DFT results

| formula | space group | case | method | remark | result |
|---|---|---|---|---|---|
| P at the Mo(110)/Si-terminated 3C-SiC(111) coincidence interface | - | Mo replaced by a solute atom 1.3 Å from the interface, coverage one solute per 0.84 nm², 6 and 5 surface cells matched, relative rotation 19.5°, SiC strained 2.3% and 0.2% | r2SCAN meta-GGA | not checked against measurements; an idealized interface, with no sites tried inside the SiC; the solute relaxes over 1 Å off that site | solute binding energy relative to a substitutional site in bulk Mo, negative if bound -0.79 eV |
| α-Al2O3 (0001) (hydroxylated, bridging OH: 15.3 nm⁻²) | - | C atom (in C3H7Cl2Si; bonded to 2 H, C and Si) of the adsorbed product of the step O-H* + Si(nPr)Cl3 → O-Si(nPr)Cl2* + HCl, 0.73 nm⁻² coverage | r2SCAN on r2SCAN+rVV10 geometries | the product may have lower forms | ground-state QTAIM charge of C -0.72 e; Bader charge on core-ionised C, counting the hole's positive charge -1.40 e; extra electrons in the adsorbate's Bader volumes with the core hole relative to the ground state (overestimate of charge transfer) 0.11 |
| reaction dmpd* + O* → CH3C(CH2)CHC(CH2)CH2* + OH* on Ru(10-15) | - | dmpd: 2,4-dimethylpentadienyl | harmonic transition-state theory on r2SCAN+rVV10//rev-vdW-DF2 | the same calculation in rev-vdW-DF2 missed its lab check on barriers | 200 °C forward rate constant per site at unit coverages, log10(k/s⁻¹) -4.9; 300 °C forward rate constant per site at unit coverages, log10(k/s⁻¹) -1.8; 400 °C forward rate constant per site at unit coverages, log10(k/s⁻¹) 0.4; log10 of the reverse rate coefficient in s⁻¹ per surface site at 300 °C, for unit coverages of the reacting species -0.1 |
| bcc Mo | - | ruthenium–vacancy pair moving on the molybdenum sublattice, path: the lowest for long-range travel | r2SCAN meta-GGA | a rival form or path lies close; the same calculation in PBEsol missed its lab check | minimum eigenvalue of ΔPij = Pij(saddle) − ⟨Pij(ground state)⟩, averaged over orientations, P being the elastic dipole tensor (positive for expansion) -3.8 eV; middle eigenvalue of ΔP = P_saddle − ⟨P_ground state⟩, with ⟨ ⟩ the average over orientations (positive for lattice expansion) 1.7 eV; largest principal value of the saddle-point elastic dipole tensor relative to the orientationally averaged ground-state dipole tensor (positive for lattice expansion) 2.2 eV |
| monoclinic HfO2 | P21/c | Si on Hf's site next to Sn on Hf's site, charge +1, C1 symmetry, local vibrational mode: the highest of 3, mainly a stretch of O-Si | PBEsol at r2SCAN's lattice | its lab check passed, but had no case like this | harmonic vibrational frequency 874 1/cm |
| NaIrO3 | Cmcm | r2SCAN structure, axes a < c < b | DFT (PBEsol) | - | mean Fermi velocity vF 2.89 ×10⁵ m/s |
| single copper adatom on Co(0001) whose surface layer is a quarter Ga | - | - | RPBE | the same calculation in r2SCAN+rVV10 missed its lab check on metal adatoms; the added element's arrangement is assumed | energy change on adsorbing an isolated atom on the surface (negative if bound) -2.437 eV |
| C-type Y2O3 | - | oxygen vacancy defect, charge +1, spin 1/2, about C1 symmetry, nucleus: O with 4 Y at 2.17 to 2.35 Å, 6.23 Å from the atom with the most spin | PBEsol on HSE06 geometries | - | ¹⁷O A_iso -8.98 MHz; A_dip(¹⁷O) (A∥ = A_iso + 2A_dip) -1.32 MHz; eQV_zz/h at the ¹⁷O nucleus -0.78 MHz; Voronoi spin population of the atom 0.010 electrons |
| gaseous TaS | - | name: tantalum monosulfide | CCSD(T)//ωB97X-D3(BJ) | not checked against measurements; includes a large, rough spin-orbit shift; a ground state's spin is unsure | adiabatic electron affinity (EA_a) 1.21 eV |
| InGaZnO4 | P2/m | vacancy–nitrogen defect pair (Vac_{Zn}–N_{O}), Ga and Zn ordered in rows, charge -2, spin 1/2, on the O site with 2 Ga and 2 Zn at a mean 2.03 Å, about Cs symmetry, nucleus: N with 2 Ga at 1.90 Å and 1 Zn at 1.95 Å, part of the defect and with the most spin | HSE06 hybrid DFT | - | ¹⁴N A-tensor eigenvalue of smallest magnitude -6.62 MHz; principal component of A(¹⁴N) with the second-largest magnitude -6.64 MHz; ¹⁴N hyperfine A-tensor eigenvalue with the largest absolute value 118 MHz; part of the ¹⁴N hyperfine constant a_iso due to core-electron spin polarization -42.6 MHz |
| vacuum-separated ZrO2 (010) slab containing 6 cation planes and constructed from the nonpolar orthorhombic structure (space group Pbcn) | - | Miller indices referred to a 5.0 × 5.6 × 5.2 Å cell, clean surface | r2SCAN+rVV10 | not checked against measurements; the Pbcn crystal isn't quite a minimum; the film left that phase as it relaxed, and what it became depends on the search | average bond length of 2-fold coordinated surface O 2.03 angstrom; mean net Bader charge of surface O coordinated to 2 metal atoms -1.27 e; average bond length of 4-fold coordinated surface O 2.26 angstrom; mean net Bader charge of surface O coordinated to 4 metal atoms -1.34 e |
| bare Mo(110) versus amorphous Si3N4 with 4.3 NH2 and 4.3 NH per nm² | - | initial uptake of Mo(CO)6 after the inhibitor aniline (100 Pa; a layer with a one-molecule gap in each cell wherever it stays), precursor at 10 Pa | transition-state theory on rev-vdW-DF2//r2SCAN+rVV10 (no better than guessing on published processes) | this method missed its lab check on sticking probabilities; first steps on ideal surfaces, not a film's selectivity; one patch of a glass that a learned potential made; the slab has a lower form; this approach missed its lab check on selectivity; uptake on Mo(110) may be too high | log10 uptake rate on Mo(110) minus log10 uptake rate on Si3N4 at 150 °C 13.2; log10 uptake rate on Mo(110) minus log10 uptake rate on Si3N4 at 250 °C 11.5; log10 uptake rate on Mo(110) minus log10 uptake rate on Si3N4 at 350 °C 10.3 |
| a-In–Ga–Zn–O with cation ratio In:Ga:Zn = 2:1:1 | - | In atom (bonded to 4 O at 2.01 to 2.12 Å), defect-free quenched configuration #7 | LAK on r2SCAN geometries | such values missed their lab check, which had only other elements; a learned potential made the glass | ¹¹⁵In NMR quadrupolar coupling parameter C_Q -256 MHz |
| gaseous c-C4F7 | - | name: heptafluorocyclobutyl radical | PBE0-D3(BJ)//ωB97X-D3(BJ) | - | IE_ad 10.20 eV |
| gaseous RhF5 | - | - | ωB97M-V//ωB97X-D3(BJ) | - | spin multiplicity of the ground state 3 |
| LiNbO3 | R3c | LiNbO3-type structure, in tension along [10-11], other stresses relaxed | r2SCAN meta-GGA | - | elastic strain energy per atom under a tensile strain of 1% 0.5 meV atom⁻¹; elastic strain energy per atom under a tensile strain of 2.5% 3.4 meV atom⁻¹; elastic strain energy per atom under a tensile strain of 5% 12.8 meV atom⁻¹; elastic strain energy per atom under a tensile strain of 7.5% 27.1 meV atom⁻¹; elastic strain energy per atom under a tensile strain of 8.1% 31.2 meV atom⁻¹; elastic strain energy per atom under a tensile strain of 8.8% 35.4 meV atom⁻¹ |
| free-standing wurtzite (P6_3mc) GaN(10-10) slab with 4 cation layers | - | clean surface | HSE06 on r2SCAN+rVV10 geometries | not checked against measurements | E_surf (mean of both faces) 1.78 J m⁻²; excess energy over wurtzite bulk (P63mc) 459.5 meV per cation; unsigned vacuum potential jump ΔV_vac between opposite faces 0.00 eV |
| aqueous cleavage of the Si-Si bond of Si(SiH3)(PH2)(OH)-SiH3 (a cluster model of silicon with phosphorus) by water | - | 3 additional explicit water molecules, pure water, associative mechanism | ωB97M-V/SMD//B3LYP-D4 | this method missed its lab check; in ωB97M-V/SMD it lies below a neighboring minimum, so is no barrier from that side | ΔG_TS1 vs. isolated reactants (Si–O bond making plus 2 H transfers, T = 25 °C) 94.5 kJ/mol |
| the gas-phase dissociation SiMe2(OH)2 → SiMe2(OH) + OH | - | - | PBE0-D3(BJ)//ωB97X-D3(BJ) | not checked against measurements | bond dissociation energy (BDE) at 0 K 5.50 eV |
| pair of neutral Cl and Br atoms in vacuum | - | lowest-energy state found, with respect to the isolated atoms | scalar-relativistic LDA | not checked against measurements | two-body interaction energy at 0.2 Å separation 10994.7 eV; two-body interaction energy at 0.25 Å separation 6734.8 eV; two-body interaction energy at 0.3 Å separation 4369.6 eV; two-body interaction energy at 0.35 Å separation 2994.6 eV; two-body interaction energy at 0.4 Å separation 2151.5 eV; two-body interaction energy at 0.45 Å separation 1585.8 eV |
| dried amorphous SiO2, with strained, exposed Si and 1.4 free OH per nm² | - | reaction O-H* + SiMe3(NMe2) → O-SiMe3* + HNMe2 (first ligand exchange), 1.45 nm² surface cell | ωB97M-V//r2SCAN+rVV10 | not checked against measurements; a more strongly bound state lies off this path; one patch of a glass that a learned potential made | adsorption energy before reaction, E(adsorbed) − E(separated) -1.02 eV |
| conversion of adsorbed CNH to adsorbed NH plus an adsorbed C atom on the (131) surface of C54-type TiSi2 (Si/Ti-terminated, a < b < c) | - | - | optB88-vdW//rev-vdW-DF2 | not checked against measurements; the surface itself rearranges | ΔEr (each adsorbed species calculated separately) -0.84 eV |
| Ir2Si | Pnma | geometry optimized at the r²SCAN level, axis convention b < a < c | PBEsol + Boltzmann transport with a constant mean free path | not checked against measurements | orbital MR (B ⊥ I, Bλ = 100 T nm, three-axis average) 1.7 %; orbital MR (B ⊥ I, Bλ = 1000 T nm, three-axis average) 43 %; orbital LMR at B × MFP = 100 T nm (mean of three axes) 0.92 %; orbital LMR at B × MFP = 1000 T nm (mean of three axes) 21 % |
| pair of neutral Ca and Os atoms in vacuum | - | spin-polarized (unrestricted), lowest state found | scalar-relativistic r2SCAN | - | net number of unpaired spins at a separation of 0.3 Å 0.00; net number of unpaired spins at a separation of 0.35 Å 0.00; net number of unpaired spins at a separation of 0.4 Å 0.00; net number of unpaired spins at a separation of 0.45 Å 0.00; net number of unpaired spins at a separation of 0.5 Å 0.00; net number of unpaired spins at a separation of 0.6 Å 0.00 |
| oxygen interstitial at the Σ75 asymmetric grain boundary (3 -4 0)/(2 -11 10) in face-centered cubic rhodium, misorientation angle 52.2° | - | 164 sites prescreened with a machine-learned potential, this one at rank 1 from the most stable, 0.92 solute atoms per square nanometre | RPBE | not checked against measurements | E_seg relative to the most stable site in bulk Rh (negative if bound) -1.72 eV |
| CH3CH(CH3)NCHCHNC(CH3)CH3* dissociation to CH3CH(CH3)NCHCHNC(CH2)CH3* + H* on the NiAl(110) surface exposing both Al and Ni | - | - | harmonic transition-state theory on optB88-vdW//rev-vdW-DF2 | the same calculation in rev-vdW-DF2 missed its lab check on barriers | log10 k_fwd (s⁻¹) at 200 °C 4.9; log10 k_fwd (s⁻¹) at 300 °C 6.3; log10 k_fwd (s⁻¹) at 400 °C 7.2; log10 of the reverse rate coefficient in s⁻¹ per surface site at 300 °C, for unit coverages of the reacting species 8.7 |
| pair of neutral Te and La atoms in vacuum | - | lowest state identified, atoms colliding head-on, vs. initial relative kinetic energy | scalar-relativistic ωB97M-V | not checked against measurements | apsis of the collision at 1000 eV 0.747 angstrom; apsis of the collision at 3000 eV 0.537 angstrom |
| HCl adsorbed on fluorinated wurtzite ZnO(10-10), with 11.9 F per nm² | - | coverage 0.75 per nm², reacted: split into Cl (on Zn) and H (on O), 1 Cl-H bond opened | rev-vdW-DF2//r2SCAN+rVV10 | not checked against measurements; the surface is metastable, as it has a lower form; other products may be lower | reactive chemisorption energy, gas-phase reference (negative = exothermic) -1.32 eV |
| amorphous Si3N4 with 4.3 NH2 and 4.3 NH per nm² | - | MoO2Cl2 adsorbed on a full inhibitor layer of acetic acid (bound by AcOH + NH2* → C2H3O2* + NH3; 4.3 per nm²), 1.16 nm² cell | optB88-vdW//r2SCAN+rVV10 | not checked against measurements; one patch of a glass that a learned potential made; the slab has a lower form | non-dissociative adsorption energy (negative if bound) -1.04 eV |
| a-In–Ga–Zn–O with cation ratio In:Ga:Zn = 3:1:1 | - | O atom (bonded to 1 In, 2 Ga and 1 Zn at 1.93 to 2.23 Å), defect-free quenched configuration #1 | HSE06 on r2SCAN geometries | such values missed their lab check; a learned potential made the glass | ¹⁷O quadrupole coupling C_Q (eQV_zz/h) -2.18 MHz |
| (010)-oriented α-phase MoO3 (initially adsorbate-free) with 2 F substituted per O removed, at 3.1 O removed per nm² | - | reaction O(surface) + F2(g) → 2 F(surface) + 1/2 O2(g), 1.29 nm² surface cell | rev-vdW-DF2//r2SCAN+rVV10 | not checked against measurements; a rebuilt layer, which a real surface needn't reach; the slab may be too thin | integral reaction energy at this coverage, averaged from zero coverage -3.30 eV |
| dissociation of SiI2CH3* into SiICH3* and I* on the Si-terminated TiSi(210) surface (lattice parameters b < c < a) | - | - | harmonic transition-state theory on RPBE//rev-vdW-DF2 | - | log10 k_fwd (s⁻¹) at 200 °C 12.2; log10 k_fwd (s⁻¹) at 300 °C 12.3; log10 k_fwd (s⁻¹) at 400 °C 12.4; log10 of the reverse rate coefficient in s⁻¹ per surface site at 300 °C, for unit coverages of the reacting species 12.3 |